| compound | functional | remark | result |
|---|---|---|---|
| graphite/single-layer α-In2Se3 (octahedral In down) | r2SCAN+rVV10 | - | unrelaxed work of adhesion 0.304 J/m2; sheet-to-surface distance 3.46 Å; WF of the contact 4.31 eV; vacuum level with the sheet relative to that without it -0.338 eV |
| NiAl (110) (Pm-3m) on top of CrB4 (101) (Pnnm) | r2SCAN+rVV10 | - | separation work 3.32 J/m2; minimum interfacial distance 2.01 Å; V_CPD -0.455 eV |
| VNi3 (001) (I4/mmm)/BN (110) (F-43m) | r2SCAN+rVV10 with HSE06 band edges | this method failed a lab check: a barrier's change between two metals on one substrate | electron barrier height 3.00 eV; hole barrier height 2.80 eV |
| MoTe2/ZrSeS bilayer | HSE06 with r2SCAN's spin-orbit shift | - | calculated energy gap of the bottom layer 1.38 eV; calculated energy gap of the top layer 1.37 eV |